Calculated properties

PBE+D3(BJ) gives CdZnCl4 (C2/m, No. 12) a lowest optical phonon frequency at Γ (imaginary shown as negative) of 55.89 1/cm and a mean high-frequency relative permittivity of 3.528. PET-OMat-S (machine-learned potential) gives FeNiSi4 (R-3m, No. 166) a lowest optical phonon frequency at Γ (imaginary shown as negative) of 93.73 1/cm. rigid-ion Morse (force field) gives zinc tin trioxide (ZnSnO3) (C2/m, No. 12) a lowest optical phonon frequency at Γ (imaginary shown as negative) of 84.62 1/cm. PET-OMat-S (machine-learned potential) predicts that SnSi5 (Imm2, No. 44) has a lowest optical phonon frequency at Γ (imaginary shown as negative) of 93.64 1/cm. SevenNet-0 (machine-learned potential) predicts that Cu2InGaO4 (P-3m1, No. 164) has a lowest optical phonon frequency at Γ (imaginary shown as negative) of 33.60 1/cm. PET-OMAD-S (machine-learned potential) gives KInS2 (I-42d) a lowest optical phonon frequency at Γ (imaginary shown as negative) of 58.09 1/cm. MACE-MPA-0 (machine-learned potential) gives CdHfAs2O8 (I-4m2, No. 119) a lowest optical phonon frequency at Γ (imaginary shown as negative) of 84.65 1/cm. PBEsol predicts that RuFe2Ni (P4/mmm) has a lowest optical phonon frequency at Γ (imaginary shown as negative) of 171.9 1/cm. LDA gives TiZrPTe2 (R3m, No. 160) a lowest optical phonon frequency at Γ (imaginary shown as negative) of 77.48 1/cm. PBE predicts that In2CS (R3m, No. 160) has a lowest optical phonon frequency at Γ (imaginary shown as negative) of 66.94 1/cm. MACE-MPA-0+D3(BJ) (machine-learned potential) predicts that Sb4S3Te3 (Cm, No. 8) has a lowest optical phonon frequency at Γ (imaginary shown as negative) of 39.53 1/cm. PBEsol gives CaMgGe2Si2 (R3m, No. 160) a lowest optical phonon frequency at Γ (imaginary shown as negative) of 88.05 1/cm.